DFT results

AlP (F-43m), under uniaxial tension along [100], all other stress components relaxed by DFT-r2SCAN (remark: past the first instability in r2SCAN) => separation of the aluminum–phosphorus neighbours most extended by the load at 32.5% applied tensile strain 2.581 Å, separation of the aluminum–phosphorus neighbours most extended by the load at 35% applied tensile strain 2.603 Å, separation of the aluminum–phosphorus neighbours most extended by the load at 37.5% applied tensile strain 2.618 Å, separation of the aluminum–phosphorus neighbours most extended by the load at 40% applied tensile strain 2.629 Å